First-principles data

1. Si3Ge2Sn (P3m1), +1% biaxial strain in the (0001) plane: GLLB-SC calculated E_gap 0.43 eV
2. Bi2Ir (P2_1/c): revTPSS calculated E_gap 0.00 eV [experiment: band gap = 0 eV (monoclinic, a metal, no gap)]
3. PbZnSTe (R3m): WC calculated E_gap 0.00 eV
4. RbCdBr3 (Pm-3m): DFT-r2SCAN calculated E_gap 1.45 eV
5. KI (Pm-3m), under biaxial strain of +1.6% in the (110) plane: HSE06@PBE calculated E_gap 4.24 eV [experiment: unstrained KI (Fm-3m): band gap = 6.32 eV (from Wannier series limit, n=1 and 2 lines, optical exciton series)]
6. zinc-blende BP (F-43m): GW (G0W0@PBE) calculated E_gap 1.94 eV [experiment: band gap = 2.0 eV (zinc blende)]
7. Cr2VO6 (Cmmm): DFT-r2SCAN calculated E_gap 0.00 eV
8. PbSnO2 (Cm): HSE06@PBE calculated E_gap 2.10 eV
9. TiO2 (P4_2/mnm), in the unit cell of SnO2: LDA+U calculated E_gap 1.77 eV [experiment: unstrained TiO2 (rutile, P42/mnm): band gap = 3.03 eV]
10. ordered AlSe0.5S0.5 (Pmn2_1), -0.5% [001] uniaxial strain: GW (G0W0@PBE) calculated E_gap 2.64 eV
11. AlBiSc2O6 (Cm): DFT-PBE calculated E_gap 1.82 eV
12. NaKH2S2 (Pm): GW (G0W0@LDA) calculated E_gap 4.93 eV